Computed values

formula; space group; method; binding energy of a hydrogen-like donor [meV]; orbital radius of a hydrogen-like donor [Å]; static permittivity that screens a point charge
K2GaAlTe4; I-42m; r²SCAN+rVV10; 58.6; 13.5; 9.2
Dy3Sc2Ga3O12; I41/acd; r²SCAN; 86.06; 5.7; 15.2